Simulation summary

| Compound | Space group | System | Method | Remark | ΔH_f [eV/atom] |
|---|---|---|---|---|---|
| RuW7 | Im-3m | - | PBEsol | - | 0.09 |
| CsAlSTe | Pmm2 | - | MACE-MPA-0 (machine-learned potential) | - | -0.83 |
| PbSi3C4 | P-43m | - | PBEsol | - | 0.30 |
| MgCNi3 | Pm-3m | - | PBE | - | -0.16 |
| TeCrO6 | Amm2 | - | r²SCAN+rVV10 | - | -1.16 |
| Mo2V2S7Se | P3m1 | - | PBE | doubtful: it includes the strain energy of another functional's geometry | -0.87 |
| KScSn2O6 | Pmm2 | - | PBE | - | -1.98 |
| Ta7Mn6C8 | P6/m | - | PBE | - | 0.04 |
| Ta3VO10 | Pm | - | r²SCAN+D3(BJ) | - | -2.90 |
| AsGaSe2Te | R3m | - | PBE+D3(BJ) | - | -0.26 |
| MgZnO2 | P-3m1 | - | MACE-MPA-0+D3(BJ) (machine-learned potential) | - | -2.23 |
| BiGaS3 | - | sheet | revPBE | - | -0.41 |
| MgCuO2 | P4mm | - | rev-vdW-DF2 | - | -1.52 |
| Ba2RuNbO6 | P4/mmm | - | LDA | doubtful: it includes the strain energy of another functional's geometry | -2.75 |
| Zr3Nb3C4 | P3m1 | - | optB88-vdW | doubtful: it includes the strain energy of another functional's geometry | -0.61 |
| HfTaNiSi2 | I-4m2 | - | r2SCAN | doubtful: it includes the strain energy of another functional's geometry | -0.38 |
| InAlO3 | C2/m | - | MACE-MPA-0+D3(BJ) (machine-learned potential) | - | -2.40 |
| GeSc2Se2Te2 | I-4m2 | - | PBE | - | -0.95 |
| Mo2Se3Te | P-6m2 | P3m1 atomic arrangement with 15% mixed pairs | LDA | doubtful: it includes the strain energy of another functional's geometry | -0.58 |
| Ni12CdAl3 | P4/mmm | - | PET-OMat-S (machine-learned potential) | - | -0.28 |
| WPt2S6 | - | sheet | PBE | doubtful: it includes the strain energy of another functional's geometry | -0.03 |
| WMo3Si8 | C2/m | - | PBEsol | - | -0.57 |
| La2BiInO6 | P-6m2 | - | RPBE | - | -2.30 |
| CoFe | P3m1 | - | PBEsol | - | 0.08 |